- GaTaO4 in Cmmm, holes: r2SCAN + spin-orbit coupling thermoelectric power at 900 K and a carrier density of 1e+18 cm⁻³ 726 μV/K, thermoelectric power at 900 K and a carrier density of 1e+19 cm⁻³ 528 μV/K, thermoelectric power at 900 K and a carrier density of 1e+20 cm⁻³ 332 μV/K, thermoelectric power at 900 K and a carrier density of 1e+21 cm⁻³ 161 μV/K
- Ba2P2TeO9 in P-1, free carriers (electrons): HSE06 + spin-orbit coupling thermoelectric power at 900 K and a carrier density of 1e+18 cm⁻³ -689 μV/K, thermoelectric power at 900 K and a carrier density of 1e+19 cm⁻³ -490 μV/K, thermoelectric power at 900 K and a carrier density of 1e+20 cm⁻³ -291 μV/K, thermoelectric power at 900 K and a carrier density of 1e+21 cm⁻³ -86 μV/K
- TaSiAs in P4/nmm, free carriers (electrons): r2SCAN + spin-orbit coupling (remark: The undoped crystal's own electrons and holes change the coefficient by 10 μV/K or more up to 10²¹ per cm³ at 300 K, up to 10²¹ at 600 K and up to 10²¹ at 900 K, and the second set's often at heavier doping and lower temperature too. Those values, of which some even have their sign reversed, hang on the overlap, and on giving electrons and holes the same relaxation time. r2SCAN can close a real gap. HSE06 gives these bands no gap) thermoelectric power at 900 K and a carrier density of 1e+18 cm⁻³ 0 μV/K, thermoelectric power at 900 K and a carrier density of 1e+19 cm⁻³ 0 μV/K, thermoelectric power at 900 K and a carrier density of 1e+20 cm⁻³ -2 μV/K, thermoelectric power at 900 K and a carrier density of 1e+21 cm⁻³ -13 μV/K
- BiSb3Te6 in R-3m, holes: HSE06 + spin-orbit coupling thermoelectric power at 900 K and a carrier density of 1e+18 cm⁻³ 43 μV/K, thermoelectric power at 900 K and a carrier density of 1e+19 cm⁻³ 84 μV/K, thermoelectric power at 900 K and a carrier density of 1e+20 cm⁻³ 193 μV/K, thermoelectric power at 900 K and a carrier density of 1e+21 cm⁻³ 73 μV/K
- Sm4N2S3 in C2/m, free carriers (electrons): hybrid DFT (HSE06) thermoelectric power at 900 K and a carrier density of 1e+18 cm⁻³ -670 μV/K, thermoelectric power at 900 K and a carrier density of 1e+19 cm⁻³ -472 μV/K, thermoelectric power at 900 K and a carrier density of 1e+20 cm⁻³ -273 μV/K, thermoelectric power at 900 K and a carrier density of 1e+21 cm⁻³ -79 μV/K
- Y3Ag3TeS8 in R-3m, electrons: r2SCAN + spin-orbit coupling thermoelectric power at 900 K and a carrier density of 1e+18 cm⁻³ -656 μV/K, thermoelectric power at 900 K and a carrier density of 1e+19 cm⁻³ -458 μV/K, thermoelectric power at 900 K and a carrier density of 1e+20 cm⁻³ -261 μV/K, thermoelectric power at 900 K and a carrier density of 1e+21 cm⁻³ -74 μV/K
- CdAuSb in F-43m, hole-type charge carriers: r2SCAN + spin-orbit coupling (remark: The undoped crystal's own electrons and holes change the coefficient by 10 μV/K or more up to 10²¹ per cm³ at 300 K, up to 10²¹ at 600 K and up to 10²¹ at 900 K, and the second set's often at heavier doping and lower temperature too. Those values hang on the overlap, and on giving electrons and holes the same relaxation time. r2SCAN can close a real gap. HSE06 gives these bands no gap) thermoelectric power at 900 K and a carrier density of 1e+18 cm⁻³ 2 μV/K, thermoelectric power at 900 K and a carrier density of 1e+19 cm⁻³ 2 μV/K, thermoelectric power at 900 K and a carrier density of 1e+20 cm⁻³ 2 μV/K, thermoelectric power at 900 K and a carrier density of 1e+21 cm⁻³ 6 μV/K
- ScWN3 in R3c, electrons: r2SCAN + spin-orbit coupling thermoelectric power at 900 K and a carrier density of 1e+18 cm⁻³ -715 μV/K, thermoelectric power at 900 K and a carrier density of 1e+19 cm⁻³ -517 μV/K, thermoelectric power at 900 K and a carrier density of 1e+20 cm⁻³ -323 μV/K, thermoelectric power at 900 K and a carrier density of 1e+21 cm⁻³ -156 μV/K
- BiO(NO3) in Aem2, electrons: r2SCAN + spin-orbit coupling thermoelectric power at 900 K and a carrier density of 1e+18 cm⁻³ -730 μV/K, thermoelectric power at 900 K and a carrier density of 1e+19 cm⁻³ -532 μV/K, thermoelectric power at 900 K and a carrier density of 1e+20 cm⁻³ -334 μV/K, thermoelectric power at 900 K and a carrier density of 1e+21 cm⁻³ -142 μV/K
- Sr3Li4Si2N6 in C2/m, hole-type charge carriers: HSE06 + spin-orbit coupling thermoelectric power at 900 K and a carrier density of 1e+18 cm⁻³ 700 μV/K, thermoelectric power at 900 K and a carrier density of 1e+19 cm⁻³ 502 μV/K, thermoelectric power at 900 K and a carrier density of 1e+20 cm⁻³ 305 μV/K, thermoelectric power at 900 K and a carrier density of 1e+21 cm⁻³ 124 μV/K
- Tl3SbS4 in P-1, electrons: HSE06 + spin-orbit coupling thermoelectric power at 900 K and a carrier density of 1e+18 cm⁻³ -595 μV/K, thermoelectric power at 900 K and a carrier density of 1e+19 cm⁻³ -398 μV/K, thermoelectric power at 900 K and a carrier density of 1e+20 cm⁻³ -214 μV/K, thermoelectric power at 900 K and a carrier density of 1e+21 cm⁻³ -78 μV/K
- V2SrO6 in Pnma, free carriers (electrons): HSE06 + spin-orbit coupling (remark: The electrons are so heavy that they may hop rather than move in bands, which the calculation assumes) thermoelectric power at 900 K and a carrier density of 1e+18 cm⁻³ -888 μV/K, thermoelectric power at 900 K and a carrier density of 1e+19 cm⁻³ -690 μV/K, thermoelectric power at 900 K and a carrier density of 1e+20 cm⁻³ -492 μV/K, thermoelectric power at 900 K and a carrier density of 1e+21 cm⁻³ -290 μV/K